Compound; Space group; Case; Theory; Remark; Width-normalised ballistic conductance for a chemical potential shift of -0.2 eV [G₀/nm]; Width-normalised ballistic conductance for a chemical potential shift of -0.1 eV [G₀/nm]; Width-normalised ballistic conductance for a chemical potential shift of +0.1 eV [G₀/nm]; Width-normalised ballistic conductance for a chemical potential shift of +0.2 eV [G₀/nm]
ZrN (zirconium(III) nitride); Fm-3m; self-supporting film (orientation (100), thickness 1.15 nm), d = 5 ML, current parallel to [001], T = 300 K; PBEsol + non-self-consistent spin-orbit coupling on rescaled r2SCAN geometries; not checked against measurements; 13.7; 14.1; 14.3; 14.3